DFT results

formula, space group, case, method, remark, result
2×1-reconstructed (100) face of silicon with one hydrogen atom chemisorbed on every dimer atom, -, "band of the skeletal bend at CH bonded to two C (the higher in wavenumber of 2 such; one mode per cell) at the reacting site after the step Si-H* + CoCp2 → Si-C5H5* + CoH(C5H5), 1.2 nm² cell", rev-vdW-DF2, the product may have lower forms, harmonic wavenumber 807 1/cm
Ru(0001) with hcp-site O at one-quarter-monolayer coverage in a (2×2) arrangement, -, "band of the symmetric Ru-C stretch of CH3 bonded to three Ru (one mode per cell) at the reacting site after the step AlMe3 → AlMe2* + Me*, 1.0 nm² cell", DFT (PBEsol), such values missed their lab check in r2SCAN+rVV10; the product may have lower forms, harmonic wavenumber 393 1/cm
"TMS-functionalized SiO2(101) (α-cristobalite, 2.4 OTMS and 2.4 OH per nm²)", -, "band of the rock of CH3 bonded to Si (the highest in wavenumber of 3 such; one mode per cell) at the reacting site after the step O-H* + HfCl4 → O-HfCl3* + HCl, 1.6 nm² cell", rev-vdW-DF2, such values missed their lab check in r2SCAN+rVV10; one of several forms of this termination; the product may have lower forms, harmonic wavenumber 870 1/cm
amorphous InGaZnO4 slab bearing 6.9 OH per square nanometer of surface, -, "band of the bend of OH bonded to two Zn (mixed with the bend of OH bonded to Ga and In; the lower in wavenumber of 2 such; one mode per cell) at the reacting site after the step O-H* + AlMe3 → O-AlMe2* + CH4, 1.2 nm² cell", DFT (PBEsol), "such values missed their lab check in r2SCAN+rVV10; one small patch, and a learned potential made the glass; the product may have lower forms", harmonic wavenumber 831 1/cm
zincblende InP, F-43m, "Mg dopant on an In site next to antisite P on the In sublattice (MgIn–PIn), charge +1, Cs symmetry, local vibrational mode: the 6th highest of 12 found about its light atoms, mostly of atoms other than the defect's P and Mg, in a phonon gap", r2SCAN meta-GGA, "its lab check passed, but had no case like this; further local modes may be missing", harmonic wavenumber 263 1/cm; harmonic frequency with ²⁶Mg replacing ²⁴Mg at the defect's Mg site 262 1/cm
"hydroxylated α-Al2O3(0001), with 15.3 bridging OH per nm²", -, "band of the O-H stretch of OH bonded to two Al (one mode per cell) at the reacting site after the step O-H* + Ru(EtCp)2 → O-Ru(EtCp)* + EtCpH, 1.4 nm² cell", rev-vdW-DF2, such values missed their lab check in r2SCAN+rVV10; the product may have lower forms, harmonic wavenumber 3675 1/cm
bare Mo(110) surface, -, "band of the C-C stretch of CH bonded to two C, Mo and Pt (mixed with the bend of CH bonded to two C and three Mo; skeletal bend at CH bonded to two C and three Mo; the lower in wavenumber of 2 such; one mode per cell) at the reacting site after the step Pt(MeCp)Me3 → Pt(MeCp)Me2* + Me*, 1.1 nm² cell", rev-vdW-DF2, "such values missed their lab check in r2SCAN+rVV10; other bonds also changed, which the equation doesn't show; the product may have lower forms", harmonic wavenumber 751 1/cm
β-Si3N4(0001) with 6.0 NH2/nm² and 6.0 NH/nm², -, "band of the Hf-N stretch of NH2 bonded to Hf (one mode per cell) at the reacting site before the step N-HfCl2(NH2)* + NH3 → N-HfCl(NH2)2* + HCl (earlier: HfCl4 binds at N-H and loses Cl as HCl, then NH3 replaces the grafted group's Cl with NH2, releasing HCl), 1.5 nm² cell", r²SCAN+rVV10, "such values missed their lab check in r2SCAN+rVV10; less sure, as it couples to atoms that were held", harmonic wavenumber 506 1/cm
bixbyite Sc2O3, -, "missing Sc atom next to interstitial H (V_Sc–H_i), charge 0, C1 symmetry, local vibrational mode: the 2nd highest of 4, a bend or wag of H across its bond to O", r2SCAN meta-GGA, -, "harmonic wavenumber 889 1/cm; ω_harm (¹⁶O→¹⁸O, one O at 0.98 Å from defect H) 887 1/cm"
bare InAs(110), -, "gain peak (mostly the C-H stretch of CH3 bonded to N; the lower in wavenumber of 2 such) in the infrared difference spectrum (after less before, reacting groups only, field normal to the surface, 20 cm-1 line width) of the step SiMe3(NMe2) → SiMe3* + NMe2*, 1.6 nm² cell", r²SCAN+rVV10, the product may have lower forms, harmonic wavenumber 2896 1/cm
zincblende ZnSe, F-43m, "Al dopant on a Zn site next to a missing Zn atom (AlZn–VZn), charge -1, Cs symmetry, local vibrational mode: the 2nd highest of 3, mainly a stretch of Se-Al", HSE06 at r²SCAN's lattice, -, "harmonic vibrational frequency (64-site supercell, single k-point) 344 1/cm"
hexagonal La2O3, P-3m1, "Al on La's site next to Al on La's site, charge 0, Ci but nearly C2h symmetry, local vibrational mode: the highest of 7", HSE06 at r²SCAN's lattice, "its lab check passed, but had no case like this", harmonic wavenumber 731 1/cm
2H-WSe2, -, "Nb dopant on a W site next to an O dopant on a Se site (NbW–OSe), 2H polytype, at the measured lattice, charge -1, Cs symmetry, local vibrational mode: the 3rd highest of 5", r2SCAN meta-GGA, -, harmonic wavenumber 474 1/cm; harmonic frequency ω with the defect oxygen atom labeled as ¹⁸O instead of ¹⁶O 449 1/cm
4H-SiC, -, "B dopant on a Si site next to a Be dopant on a Si site (BSi–BeSi), 4H polytype, charge -1, C1 symmetry, local vibrational mode: the 3rd highest of 3, mostly of atoms other than the defect's B and Be, in a phonon gap", PBEsol at r²SCAN's lattice, "its lab check passed, but had no case like this", harmonic wavenumber 694 1/cm
bare Ir(111), -, "band of the twist of CH2 bonded to C and Ir (mixed with the wag of CH2 bonded to C and Ir; wag of CH2 bonded to two C; one mode per cell) at the reacting site after the step Ru(EtCp)2 → C14H17Ru* + H* (Ru(EtCp)2 dissociates at a C-H bond of an ethyl's CH3), 1.0 nm² cell", rev-vdW-DF2, such values missed their lab check in r2SCAN+rVV10; the product may have lower forms, harmonic wavenumber 1096 1/cm
hydroxylated (001) face of monoclinic-phase ZrO2 with bridge-bonded OH at an areal density of 7.5 nm⁻², -, "band of the Zr-O stretch of OH bonded to two Zr (mixed with the bend of OH bonded to two Zr; one mode per cell) at the reacting site after the step O-H* + MoO2Cl2 → O-MoO2Cl* + HCl, 1.1 nm² cell", r²SCAN+rVV10, "such values missed their lab check in r2SCAN+rVV10; the product may have lower forms; less sure, as it couples to atoms that were held", harmonic wavenumber 503 1/cm; harmonic wavenumber with deuterium substituted for hydrogen 463 1/cm
HfSiO4, I41/amd, "F on O's site next to Ti on Hf's site, charge 0, Cs symmetry, local vibrational mode: the only one, mainly a stretch of Si-F, in a phonon gap", r2SCAN meta-GGA, "its lab check passed, but had no case like this", harmonic wavenumber 755 1/cm; wavenumber ν̃ in the harmonic approximation (Si-30 replacing one Si-28 atom 1.65 Å away from the defect's F) 746 1/cm
cubic Y2O3, Ia-3, "Al on Y's site next to F on O's site, charge 0, C1 symmetry, local vibrational mode: the highest of 2, mainly a stretch of O-Al", r2SCAN meta-GGA, "its lab check passed, but had no case like this; may lie within the host's longitudinal optical band", "harmonic wavenumber 653 1/cm; ω_harm (¹⁶O→¹⁸O, one O at 1.82 Å from defect Al) 646 1/cm"
α-GaN, -, "B dopant on a Ga site next to a Sc dopant on a Ga site (BGa–ScGa), charge 0, Cs symmetry, local vibrational mode: the 5th highest of 6, in a phonon gap", r2SCAN meta-GGA, "its lab check passed, but had no case like this", harmonic wavenumber 447 1/cm; harmonic local-mode frequency with boron-10 substituted for the defect's boron-11 atom 449 1/cm; ν̃_harm (¹⁴N → ¹⁵N at an N 1.75 Å from the defect B) 438 1/cm
zincblende GaAs, F-43m, "C dopant on an As site next to antisite Ga on the As sublattice (CAs–GaAs), charge +1, Cs symmetry, local vibrational mode: the 2nd highest of 3", HSE06 at r²SCAN's lattice, the structure may be metastable in r2SCAN; the ground state's spin is unsure, "harmonic vibrational frequency (64-site supercell, single k-point) 590 1/cm"
(10-10) surface of AlN with one NH2 group bonded to each outermost aluminum and one hydrogen atom to each outermost nitrogen, -, "band of the rock of NH2 bonded to Al (the lower in wavenumber of 2 such; 2 modes per cell) at the reacting site after the step N-H* + HfCl4 → N-HfCl3* + HCl, 0.9 nm² cell", DFT (PBEsol), "the product may have lower forms; less sure, as it couples to atoms that were held", harmonic vibrational frequency (intensity-weighted average) 674 1/cm
cubic CdTe, -, "As dopant on a Te site next to a P dopant on a Te site (AsTe–PTe), charge +1, Cs symmetry, local vibrational mode: the 2nd highest of 4", HSE06 at r²SCAN's lattice, -, "harmonic vibrational frequency (64-site supercell, single k-point) 292 1/cm"
"Si0.5Ge0.5(100) with OH on the Si atom and H on the Ge atom of every dimer, alternating sides along the row", -, "band of the bend of OH bonded to Si (mixed with the Si-O stretch of OH bonded to Si; motion of the slab's own bonds; 2 modes per cell) at the reacting site after the step O-H* + SiMe3(NMe2) → O-SiMe3* + HNMe2, 1.2 nm² cell", r²SCAN+rVV10, one random arrangement of the alloy; the product may have lower forms, harmonic vibrational frequency (intensity-weighted average) 902 1/cm; harmonic wavenumber with deuterium substituted for hydrogen 778 1/cm
zincblende ZnS, F-43m, "interstitial H next to interstitial H (H_i–H_i), charge 0, D2d symmetry, local vibrational mode: the highest of 4, mainly a stretch of H-H", RPBE at r²SCAN's lattice, -, "harmonic vibrational frequency (64-site supercell, single k-point) 4194 1/cm"
hydroxylated monoclinic HfO2(-111) with terminal and bridging OH densities of 2.3 and 2.3 nm⁻² respectively, -, "band of the Si-C stretch of CH2 bonded to C and Si (one mode per cell) at the reacting site after the step O-H* + Si(nPr)Cl3 → O-Si(nPr)Cl2* + HCl, 1.3 nm² cell", DFT (PBEsol), such values missed their lab check in r2SCAN+rVV10; the product may have lower forms, harmonic wavenumber 709 1/cm